{"formula": "amorphous HfO2 with 6.7 OH per nm²", "case": "reaction O-H* + Hf(OiPr)4 → O-Hf(OiPr)3* + iPrOH (Hf(OiPr)4 = tetraisopropoxohafnium) at a full inhibitor layer of (dimethylamino)trimethylsilane (bound by SiMe3(NMe2) + H* → SiC3H9* + C2H7N; 2.5 per nm²), 1.19 nm² cell, gas at 10 Pa", "xc": "transition-state theory on optB88-vdW//r2SCAN+rVV10", "remark": "not checked against measurements; a surface atom is drawn up, over an unknown barrier; one patch of a glass that a learned potential made; with estimated vibrations", "Arrhenius activation energy of desorption of the gaseous product (250 °C) [eV]": 0.67, "log10 of the rate constant of desorption of the gaseous product in s⁻¹ (250 °C)": 10.9}
{"formula": "bare TiN(100) slab", "case": "reaction [C4H9S]* + RuCpEt(CO)2 → [C4H9S]Ru(C5H5)Et(CO)* + CO (RuCpEt(CO)2 = dicarbonyl(cyclopentadienyl)(ethyl)ruthenium) at a full inhibitor layer of butanethiol (bound by BuSH → C4H9S* + ½ H2; 5.6 per nm²), 1.78 nm² cell, gas at 10 Pa", "xc": "transition-state theory on rev-vdW-DF2//r2SCAN+rVV10", "remark": "not checked against measurements; from a constrained structure, not a true saddle; its electronic state is in doubt; the reference layer relaxed to a lower form; with estimated vibrations", "Arrhenius activation energy of the reaction from the adsorbed state (250 °C) [eV]": 5.56, "log10 of the rate constant of the reaction from the adsorbed state in s⁻¹ (250 °C)": -41.6}